Computed values

We ran RPBE//r2SCAN+rVV10 on the reaction Zn(OiPr)2* + 2 H* (on O) → Zn vacancy holding 2 H + Zn(OiPr)2(g) at a top Zn atom (originally bonded to 3 O) on bare (10-10) surface of wurtzite ZnO (1.34 nm^2 surface supercell) (remark: not checked against measurements) and found that its desorption energy of the etching product is 1.22 eV.
We ran ωB97M-V//r2SCAN+rVV10 on the reaction Hf(acac)* + 3 Cl* → Hf vacancy + HfCl3(acac)(g) at a top Hf atom (originally bonded to 4 O and 3 Cl) on chlorine-terminated m-HfO2(-111) with a Cl surface density of 9.2 nm⁻² (1.31 nm^2 surface supercell) (remark: not checked against measurements; includes the strain of a crowded layer; may include a rearrangement of the surface) and found that its desorption energy of the etching product is 2.30 eV.
We ran ωB97M-V//r2SCAN+rVV10 on the reaction Ga(acac)3* → Ga vacancy + Ga(acac)3(g) at a top Ga atom (originally bonded to 5 F) on amorphous GaF3 (1.39 nm² cell) (remark: not checked against measurements; a state may be metastable; crowded by its periodic images; one site of one small amorphous model) and found that its desorption energy of the etching product is 3.01 eV.
When the reaction Ni(NMe3)2* + 2 Cl* → Ni vacancy + NiCl2(NMe3)2(g) at a top Ni atom (originally bonded to 5 Cl) on (10-14) surface of NiCl2 (1.44 nm^2 surface supercell) is calculated with r2SCAN+rVV10 (remark: not checked against measurements), the desorption energy of the etching product is 1.84 eV.
When the reaction Al(py)* + 3 F* → Al vacancy + AlF3(py)(g) (py = pyridine) at a top Al atom (originally bonded to 5 F) on α-AlF3(01-12) (CN = 5 site) (1.92 nm^2 surface supercell) is calculated with HSE06-D3(BJ)//r2SCAN+rVV10 (remark: not checked against measurements), the desorption energy of the etching product is 5.43 eV.
When the reaction Al(CO)2* + 3 F* → Al vacancy + AlF3(CO)2(g) at a top Al atom (originally bonded to 3 F and 3 O) on fluorinated α-Al2O3(0001), with 10.2 F per nm² (in a rebuilt form of the surface, 1.37 nm² cell) is calculated with rev-vdW-DF2//r2SCAN+rVV10 (remark: not checked against measurements; a state may be metastable; the starting site has a lower form; the surface has many rebuilt forms, and lower ones may exist), the desorption energy of the etching product is 3.83 eV.
When the reaction Zr(C2H5)4* → Zr vacancy + Zr(C2H5)4(g) at a top Zr atom (originally bonded to already come out onto the surface, 6.4 Å from its site, and has 6 F) on fluorinated (-111) facet of m-ZrO2 carrying 18.0 F per square nanometre (1.33 nm² supercell with the surface rebuilt) is calculated with RPBE//r2SCAN+rVV10 (remark: not checked against measurements; includes a rearrangement of the surface; the surface has many rebuilt forms, and lower ones may exist; the surface is metastable, as it has a lower form), the desorption energy of the etching product is -0.19 eV.
We ran rev-vdW-DF2//r2SCAN+rVV10 on the reaction Zr(PMe3)2* + 4 F* → Zr vacancy + ZrF4(PMe3)2(g) at a top Zr atom (originally bonded to 6 F) on β-ZrF4(-111) (1.80 nm² cell) (remark: not checked against measurements; a state may be metastable) and found that its desorption energy of the etching product is 2.11 eV.
When the reaction Zr(NMe2)2* + 2 F* → Zr vacancy + ZrF2(NMe2)2(g) at a top Zr atom (originally bonded to 6 F) on β-ZrF4(100) (1.54 nm² cell) is calculated with rev-vdW-DF2//r2SCAN+rVV10 (remark: not checked against measurements; a state may be metastable), the desorption energy of the etching product is 3.04 eV.
When the reaction CoBr2* → Co vacancy + CoBr2(g) at a top Co atom (originally bonded to 5 Cl) on CoCl2(10-14) (1.49 nm² cell) is calculated with RPBE//r2SCAN+rVV10 (remark: not checked against measurements), the desorption energy of the etching product is 0.74 eV.
We ran RPBE//r2SCAN+rVV10 on the reaction Y(acac)* + 2 F* → Y vacancy + YF2(acac)(g) at a top Y atom (originally bonded to 8 F) on (010) surface of YF3 (1.66 nm^2 surface supercell) (remark: not checked against measurements) and found that its desorption energy of the etching product is 2.15 eV.
When the reaction Ni(hfac)2* → Ni(hfac)2(g) at the added Ni atom (originally bonded to 3 Ni) on Ni(111) + adatom (1.30 nm^2 surface supercell) is calculated with r2SCAN+rVV10 (remark: not checked against measurements; a structure isn't fully relaxed; another spin state is close in energy; crowded by its periodic images), the desorption energy of the etching product is 4.05 eV.